Computed values

- NH3* → NH2* + H* on Mo(110), 1.1 C6H5CH3 per nm² precoverage, 1.75 nm² surface supercell: RPBE//rev-vdW-DF2 (remark: not checked against measurements) reaction energy with each species adsorbed separately -0.78 eV
- SiH4* on Si-terminated TaSi2(10-12) precovered by N(CH3)2* at 3.9 nm⁻², 1.53 nm² surface supercell: optB88-vdW//rev-vdW-DF2 (remark: the same calculation in rev-vdW-DF2 missed its lab check on clean surfaces; the layer rearranges into a higher form than its reference, and a lower one may exist; an adsorbed state may be short-lived) ΔΔE_ads vs. clean surface (positive = weaker binding) 0.53 eV
- fluorinated α-Al2O3(0001), with 15.3 bridging F per nm², then modified (O replaced by 2 F: 0.7 per nm²), recoil ejection of F from the surface, single trajectory, topmost F bonded to 1 surface Al atom and given 8.38 eV of kinetic energy along the outward normal, 1.37 nm² supercell, T = 0 K: r2SCAN molecular dynamics net potential-energy increase ΔEp after 6.11 fs 1.95 eV, net potential-energy increase ΔEp after 13.46 fs 4.03 eV, net potential-energy increase ΔEp after 21.12 fs 5.27 eV, net potential-energy increase ΔEp after 32.84 fs 6.30 eV, net potential-energy increase ΔEp after 47.78 fs 6.98 eV, net potential-energy increase ΔEp after 65.56 fs 7.30 eV
- monoclinic zirconium(IV) oxide, vacancy–Al complex (V(O)–Al(Zr)), charge 0, spin 1/2, on the O site with 3 Zr at a mean 2.09 Å, about C1 symmetry, nucleus: Zr with 6 O at 2.04 to 2.29 Å, 3.45 Å from the atom with the most spin: PBEsol on HSE06 geometries (remark: not checked against measurements) ⁹¹Zr quadrupole coupling constant CQ -51.0 MHz
- Ti at an Cu site in a-Cu50Ta50, mean across local environments, one per site: RPBE on r2SCAN geometries (remark: not checked against measurements; a learned potential made the glass; only 1 site gave a value; sites were chosen for an easy hop of the host's atom) binding energy to a neighboring Cu vacancy (positive = attractive) -0.16 eV
- cubic platinum (Fm-3m), migration of the I interstitial, along the migration path, I displaces a host Pt atom and occupies its site: r2SCAN+rVV10 + harmonic transition-state theory on rescaled r2SCAN geometries and vibrations (remark: not checked against measurements; run without spin, though r2SCAN would give the crystal moments; the small cell strains the interstitial, raising its energy; the small cell strains the saddle, raising its energy; one saddle of the network is mostly a move of host atoms, with an assumed prefactor; most of the impurity would be trapped at vacancies, so a measured diffusivity would be lower) log10 of the diffusion coefficient in m²/s at 100 °C -13.2, log10 of the diffusion coefficient in m²/s at 400 °C -10.1, log10 of the diffusion coefficient in m²/s at 800 °C -8.7, Arrhenius activation energy Ea of diffusion at 400 °C 0.51 eV, log₁₀[D₀/(m² s⁻¹)] at 400 °C -6.2
- Co(CO)3(NO)/CoAl(110) adsorption system (Al/Co-terminated, 4.4 CH3/nm² preadsorbed), 0.91 nm² surface supercell: rev-vdW-DF2 (remark: the layer rearranges into a higher form than its reference, and a lower one may exist) net QTAIM charge on the adsorbate -2.15 e, change in work function due to adsorption 1.30 eV, top harmonic vibrational frequency of the adsorbed species 2023 1/cm
- gas-phase Al(CH3CH(CH3)O)(CH3)2 + CH3OH → Al(CH3O)(CH3)2 + CH3CH(CH3)OH: PW6B95-D3(BJ)//ωB97X-D3(BJ) ΔrH(298 K) 0.9 kJ mol⁻¹
- baddeleyite-type hafnium(IV) oxide, Sn–Nb complex (Sn(Hf)–Nb(Hf)), charge 0, spin 1/2, about C1 symmetry, nucleus: Sn with 7 O at 2.03 to 2.36 Å, part of the defect, 3.4 Å from the atom with the most spin: HSE06 hybrid DFT (remark: the isotropic part lacks core polarization) a_iso(¹¹⁹Sn) -1199 MHz, axial component b of the tin-119 hyperfine tensor (A∥ = A_iso + 2b) -10.2 MHz
- (101) face of α-cristobalite (SiO2) bearing 4.9 NH2 per square nanometre, reaction N-H* + MgCp2 → N-Mg(C5H5)* + CpH (first ligand exchange), 1.63 nm² surface cell: r2SCAN+rVV10 (remark: the surface is metastable, as it has a lower form) ZPE correction to the activation energy relative to the adsorbed state -0.12 eV, zero-point energy of the transition state relative to that of the isolated reactants -0.08 eV, zero-point contribution to the reaction energy, with reactants and products each at infinite separation -0.02 eV
- Si3H8 adsorbed on Si-terminated tetragonal MoSi2(112) precovered with 3.6 (Cp) per nm², 1.65 nm² cell: r2SCAN+rVV10//rev-vdW-DF2 (remark: the same calculation in rev-vdW-DF2 missed its lab check on clean surfaces; the search may have missed a lower arrangement of the layer) Ead (negative = bound) -0.43 eV
- α-gallium mononitride, vacancy–Al complex (V(N)–Al(Ga)), total magnetization (μB): 0 for q = +3, 1 for q = +2: r2SCAN meta-GGA (remark: one charge is never the lowest (negative U); the pair isn't bound at some charges; such values missed their lab check) Franck–Condon shift dFC in charge state +3, from the geometry of charge state +2 0.81 eV, SHR in charge state +3, from the geometry of charge state +2 35, effective harmonic phonon energy of the q = +3 potential energy curve in the +3/+2 configuration coordinate diagram 20 meV, Franck–Condon shift dFC in charge state +2, from the geometry of charge state +3 0.96 eV, SHR in charge state +2, from the geometry of charge state +3 38, effective harmonic phonon energy of the q = +2 potential energy curve in the +3/+2 configuration coordinate diagram 22 meV
- excess bromine atom in a-Ta2N, averaged over cells: r2SCAN meta-GGA (remark: not checked against measurements; a cell of the glass isn't fully settled; the settled glass's own saddles weren't calculated, which makes the barrier unsure; an unconverged hop may be higher; a learned potential made the glass) ZPE correction to the permeation activation energy, relative to gaseous Br2 0.02 eV
- In-Ga-O in the amorphous phase (In:Ga at. ratio 3:1), O atom (bonded to 3 In and 1 Ga; 2.84 Å from the defect) at an O vacancy (charge +2; the missing O was bonded to 3 In; nearest metals In at 2.5 Å, In at 2.6 Å, In at 2.9 Å, Ga at 3.1 Å and In at 3.2 Å): LAK on r2SCAN geometries (remark: such values missed their lab check; a learned potential made the glass; includes a lasting rearrangement of the glass) ¹⁷O quadrupolar coupling constant C_Q -1.87 MHz
- reaction CH3C(CH2)CH2* → tmm* + H* on Hf/N-terminated HfN(100), tmm: trimethylenemethane: RPBE//rev-vdW-DF2 activation energy (Ea) relative to the adsorbed reactant state 1.31 eV
- amorphous Si3N4 with 4.3 NH2 and 4.3 NH per nm², etch step (*N)3SiF + HCl(g) → (*N)2SiClF + *NH (HCl breaking the Si-N back bond), at the Si that starts bonded to F at 1.61, N at 1.74, N at 1.74 and N at 1.75 Å, whose 1.74 Å bond breaks, 1.16 nm² cell: RPBE//r2SCAN+rVV10 (remark: r2SCAN+rVV10 missed its lab check on barriers; a higher saddle may lie on the way; its edge-sharing tetrahedra may be unusually reactive; one patch of a glass that a learned potential made; one site of one small amorphous model; the saddle covers only a later part of the step; the saddle covers only part of the step; the surface is metastable, as it has a lower form) reverse activation barrier 1.53 eV
- hexagonal carborundum (P63mc), N interstitial at the C-core 30° basal Shockley partial dislocation, 4H polytype, Burgers vector 1/3⟨1-100⟩, line along ⟨11-20⟩, glide plane (0001), core structure: glide set, with its core atoms paired along the line, one defect per 12.3 Å of line: r2SCAN meta-GGA N nearest-neighbour distance at the dislocation core (q = +1) 1.80 angstrom, Löwdin Q(N), core site, charge state +1 -0.90 e, core-centre distance of the minimum-energy site, charge +1 2.7 angstrom, percentage excess in Voronoi volume, in the pristine core, at its preferred site in charge state +1 2.2 %
- (001)-(2×1) surface of Si0.75Ge0.25 strained to silicon (−1.0%), hydrogen-terminated away from the reaction site, reaction Cl* + H* → HCl(g) (recombinative desorption) at neighbouring atoms of two dimers in one row (Si-Cl and Ge-H), surface cell area 2.36 nm²: r2SCAN+rVV10 (remark: one random arrangement of the alloy; the saddle may be that of another motion) ZPE correction to the barrier -0.05 eV
- Ge(100)-2×1 with the dangling bond of every dimer atom saturated by one Br, etch step (*Ge)2(*GeBr)GeBr + HF(g) → (*Ge)2(*GeBr)GeF + HBr(g) (HF replacing Br), 1.28 nm² supercell: transition-state theory on RPBE//r2SCAN+rVV10 (remark: r2SCAN+rVV10 missed its lab check on barriers) base-10 logarithm of the reaction rate in s⁻¹ per unoccupied site, starting from the gaseous reactant at 1 Torr and 25 °C -16.0, base-10 logarithm of the reaction rate in s⁻¹ per unoccupied site, starting from the gaseous reactant at 1 Torr and 250 °C -7.8, base-10 logarithm of the reaction rate in s⁻¹ per unoccupied site, starting from the gaseous reactant at 1 Torr and 600 °C -3.3
- gaseous SnH3Et, name: ethyltrihydridotin: G0W0@ωB97X-D3(BJ)//ωB97X-D3(BJ) binding energy of occupied level 1, counted from the highest, with levels of like energy grouped 10.3 eV
- otherwise H-terminated Si0.5Ge0.5(001)-(2×1), band of the rock of GeH3 bonded to Si (mixed with the motion of the slab's own bonds; 4 modes per cell) at the reacting site after the step Ge2H6(g) → GeH3* + GeH3* (at the two atoms of one dimer (bare Si and bare Si)), 2.5 nm² supercell: DFT (PBEsol) (remark: not checked against measurements; the product may have lower forms) out-of-plane IR intensity per cell 0.7 km/mol
- zincblende gallium monoarsenide, interstitial Ti atom, total magnetization (μB): 2 for q = +2, 3 for q = +1: HISS (remark: from an extrapolated curve; such barriers missed their lab check, and real ones can be far lower) classical hole-capture energy barrier from the crossing of the configuration-coordinate curves, initial charge +1 0.98 eV
- hydroxylated anatase TiO2(001) surface (4.7 terminal OH/nm²), Al atom (bonded to 2 C and Cl, and to O of the surface) of intact adsorbed AlMe2Cl, adsorbed at an areal density of 0.78/nm²: r2SCAN on r2SCAN+rVV10 geometries (remark: the real surface's full reconstruction is left out; at best metastable, as a reacted form is lower) initial-state Bader charge of Al (no core hole) 2.35 e, Al Bader charge (core-hole state, incl. hole charge) 2.50 e, increase in the adsorbate's Bader electron population with the core hole (an overestimate of the charge transfer) 0.16
- h-boron nitride (P63/mmc), H–Mg complex (H(i)–Mg(B)), at the measured lattice, charge -1, spin 1/2, about Cs symmetry, nucleus: N with 2 B at 1.39 to 1.40 Å and 1 Mg at 1.95 Å, 3.97 Å from the atom with the most spin, mean of 2 alike: HSE06 hybrid DFT (remark: this charge is never the stable one) ¹⁴N isotropic hyperfine coupling constant 0.86 MHz, axial part b of the ¹⁴N hyperfine interaction (A∥ = a_iso + 2b) 0.18 MHz, ¹⁴N NQCC -2.82 MHz, EFG asymmetry parameter η 0.44, spin-up minus spin-down electron count in the atom's Voronoi cell 0.002 electrons, site-projected net spin of p character (PAW sphere) 0.001 electrons
- bare GaN(10-10) slab with one Si replacing the nearest like top-layer atom that is not bonded to the active site, reaction NH3(g) → NH2* + H* (dissociative adsorption; NH2 goes to the Ga atom and H to the N atom) at two bonded surface atoms (bare Ga and bare N), surface cell area 1.32 nm²: transition-state theory on rev-vdW-DF2//r2SCAN+rVV10 (remark: r2SCAN+rVV10 missed its lab check on barriers; the adsorbed state is at another site) log10 of the rate constant in s⁻¹ from the adsorbed state at 700 °C 7.9, log10 of the rate constant in s⁻¹ from the adsorbed state at 900 °C 8.9, log10 of the rate constant in s⁻¹ from the adsorbed state at 1100 °C 9.6
- hexagonal molybdenum monophosphide (P-6m2), suspended (11-20)-oriented film, 1.13 nm in thickness,, 7 layers of atoms, upper face decorated with ordered chlorine adatoms (5.6 nm⁻²), J ∥ [1-100], T = 300 K: PBEsol on rescaled r2SCAN geometries (remark: not checked against measurements; functionals differ widely on its moments; the adsorbed atoms are so close that they probably repel and overlap) Sharvin conductance per unit width 4.74 G₀/nm, conductance per unit cross-section in the ballistic limit 0.326 ×10¹⁵ S/m², Sharvin conductance per unit area relative to the bulk value 0.527, relative conductivity σ/σ_bulk (constant-τ approximation, same τ for both) 0.178, ballistic conductance fraction max(G↑, G↓)/(G↑ + G↓) 50 %
- an O vacancy holding two H in amorphous In-Zn oxide (In:Zn = 1:1): HSE06 hybrid DFT (remark: a learned potential made the glass; not checked against measurements) site-to-site standard deviation of the H incorporation energy into the vacancy from H2 gas, per H, q = 0 (empty) and q = 0 (filled), EF at the CBM 0.17 eV
- Si28B6P4O75 glass (a borophosphosilicate with Si, B and P in the atomic proportions 14:3:2), reaction B-O + H2S → B-SH + H-O of one molecule with one B-O bond, B–O scission at a site chosen as representative, 1.35 Å bond, target B bound to 3 O, leaving-group O shared by 1 B and 1 Si with a bridging angle of 142°: rev-vdW-DF2 on r2SCAN+rVV10 geometries (remark: the same calculation in r2SCAN+rVV10 missed its lab check on reaction energies; the glass is a bond-switching model) product-state energy with the free molecule plus empty glass as the zero of energy (negative = more stable) 0.88 eV
- layered hexagonal phase of BeO with a magnesium cation fraction of 8.33%, constrained to stay flat, fully relaxed, single Be44Mg4O48 SQS: r2SCAN+rVV10 (remark: not checked against measurements) a 2.745 angstrom, c 4.951 angstrom
- TiCp2 adsorbed on Si/Ti-terminated Ti5Si3(0001): r2SCAN+rVV10//rev-vdW-DF2 (remark: the same calculation in rev-vdW-DF2 missed its lab check; run without spin, with rev-vdW-DF2's change with spin added; the program warned about an electronic state) ΔEf (vs. Ti(s), CH4(g), H2(g)) 8.38 eV
- aqueous Ge–Ge bond scission in the Ge model cluster GeH2(GeH3)–GeH3 by HF, 1 extra explicit H2O, etchant concentration 1 mol/L, direct, adduct-free: PBE0-D3(BJ)/SMD//B3LYP-D4 (remark: this method missed its lab check) reactant-complex free energy at 25 °C, referenced to the free reactants 22.4 kJ mol⁻¹, free energy of the activated complex relative to the isolated reactants, Ge-F bond forming as the Ge-Ge bond breaks with H transfer, 25 °C 199.4 kJ mol⁻¹, Gibbs free energy of the product complex relative to the separated reactants at 25 °C 40.1 kJ mol⁻¹
- HfZrO4 (Pc), La on Zr's site next to a vacancy of O, polar orthorhombic phase, Hf and Zr in alternate (001) planes, charge 0, spin 1/2, on the O site with 1 Hf and 2 Zr at a mean 2.11 Å, about C1 symmetry, nucleus: Hf with 6 O at 2.04 to 2.20 Å, with the most spin: PBEsol on HSE06 geometries (remark: the isotropic part lacks core polarization) ¹⁷⁷Hf isotropic hyperfine parameter a_iso 151 MHz, ¹⁷⁷Hf dipolar HFC A_dip (A∥ = A_iso + 2A_dip) 11.4 MHz